{"compound": "Li6AsF3", "space_group": "Cmcm", "method": "DD-r²SCANH with spin-orbit coupling", "excess of the least direct gap over the band gap by DD-r2SCANH [eV]": 0.14}
{"compound": "anticotunnite lithia", "method": "DD-r²SCANH", "excess of the least direct gap over the band gap by DD-r2SCANH [eV]": 0.00}
{"compound": "PbTh2O4F2", "space_group": "P-3m1", "method": "DD-r²SCANH with spin-orbit coupling", "excess of the least direct gap over the band gap by DD-r2SCANH [eV]": 0.11}
{"compound": "ZrSeS", "space_group": "No. 164", "method": "DD-r²SCANH with spin-orbit coupling", "excess of the least direct gap over the band gap by DD-r2SCANH [eV]": 0.49}
{"compound": "sodium tetrafluoroaluminate", "space_group": "No. 63", "method": "DD-r²SCANH", "excess of the least direct gap over the band gap by DD-r2SCANH [eV]": 0.00}
{"compound": "Rb3OBr", "space_group": "Pm-3m", "method": "DD-r²SCANH with spin-orbit coupling", "excess of the least direct gap over the band gap by DD-r2SCANH [eV]": 0.00}
{"compound": "lithium aluminum disulfide", "space_group": "No. 122", "method": "DD-r²SCANH", "excess of the least direct gap over the band gap by DD-r2SCANH [eV]": 0.00}
{"compound": "calcium ferrite-type CaAl2O4", "space_group": "No. 62", "method": "DD-r²SCANH", "excess of the least direct gap over the band gap by DD-r2SCANH [eV]": 0.00}
{"compound": "CsCuAu2S2", "space_group": "Cmcm", "method": "DD-r²SCANH with spin-orbit coupling", "excess of the least direct gap over the band gap by DD-r2SCANH [eV]": 0.08}
{"compound": "RaLu2O4", "space_group": "No. 63", "method": "DD-r²SCANH with spin-orbit coupling", "excess of the least direct gap over the band gap by DD-r2SCANH [eV]": 0.04}
{"compound": "alpha-NaFeO2-type SrHfN2", "method": "DD-r²SCANH with spin-orbit coupling", "excess of the least direct gap over the band gap by DD-r2SCANH [eV]": 0.62}
{"compound": "Hf(TeO3)F2", "space_group": "No. 2", "method": "DD-r²SCANH with spin-orbit coupling", "excess of the least direct gap over the band gap by DD-r2SCANH [eV]": 0.04}
{"compound": "LiGe2BN4", "space_group": "No. 7", "method": "DD-r²SCANH with spin-orbit coupling", "excess of the least direct gap over the band gap by DD-r2SCANH [eV]": 0.00}
{"compound": "Li7N2Cl", "space_group": "No. 166", "method": "DD-r²SCANH", "excess of the least direct gap over the band gap by DD-r2SCANH [eV]": 0.12}
{"compound": "KAgTe", "space_group": "No. 194", "method": "DD-r²SCANH with spin-orbit coupling", "excess of the least direct gap over the band gap by DD-r2SCANH [eV]": 0.00}
{"compound": "Th2AsON", "space_group": "No. 67", "method": "DD-r²SCANH with spin-orbit coupling", "excess of the least direct gap over the band gap by DD-r2SCANH [eV]": 0.00}